First-principles data

triclinic C6H16F2N2O6SU in P-1, No. 2 was studied in r2SCAN+rVV10, where its hole mass (at 5° from a) equals 16 m_e.

Within r2SCAN+U, monoclinic B2Mg3MnO8 in C2/m, No. 12 is found to have a mean electron effective mass of 9.70 electron masses.

Within r2SCAN, rhombohedral Au8Bi3Sr in R3m, No. 160 is found to have a colour CIELAB (L*) of 81, a colour CIELAB (a*) of 3, a colour CIELAB (b*) of 0.00 and a colour CIELAB (C*) of 3.

orthorhombic Hf5PdRh6 in Immm, No. 71 was studied in r2SCAN, where its permittivity at 633 nm (ε1) equals 3.0 and its permittivity at 633 nm (ε2) equals 16.

Within r2SCAN+U, rhombohedral Mn6O12Ta in R-3, No. 148 is found to have a sizes of spin moments (with spin-orbit coupling, Mn) of 3.31 μB and a net spin moment (with spin-orbit coupling) of 22.99 μB per formula unit.

triclinic NaP15 in P-1, No. 2 was studied in r2SCAN+rVV10, where its shear modulus equals 13.2 GPa, its Young's modulus equals 33.9 GPa, its Poisson ratio equals 0.29, its density equals 2.36 g/cm³, its hydrostatic bulk modulus equals 19.5 GPa and its universal anisotropy index equals 12.

Within r2SCAN, CaIn2HfO6 in R3 is found to have a computed band gap of 3.2 eV.

Within r2SCAN, Ba2AgBiO6 in Fm-3m is found to have a formation energy of -1.6 eV per atom.